crystal  space group  case  theory  result
tetragonal Ba4PBiO  I4mm  -  DFT-HSE06  lowest optical-branch frequency at the BZ center (negative for an imaginary mode) 32.47 cm^-1
Rb2NaAsBr2Cl4  I4/mmm  -  DFT-PBEsol  lowest optical-branch frequency at the BZ center (negative for an imaginary mode) -49.34 cm^-1; average high-frequency dielectric constant 3.448; directionally averaged long-wavelength refractive index 1.857; optical birefringence (extraordinary minus ordinary) 0.091
AgCuIn  I4mm  -  DFT-HSE06  lowest optical-branch frequency at the BZ center (negative for an imaginary mode) 105.2 cm^-1
trigonal Al2LaSi2  P-3m1  (0001) biaxial strain, ε = +3%  DFT-r2SCAN  lowest optical-branch frequency at the BZ center (negative for an imaginary mode) 127.5 cm^-1